r2SCAN run on Ca4La4IrRu in I4/mmm (remark: doubtful: the cell and its end members may not have kept one structure) finished: ΔH_mix relative to Ca₂La₂Ru (P4/mmm) and Ca₂La₂Ir (P4/mmm) = 5.403 meV/atom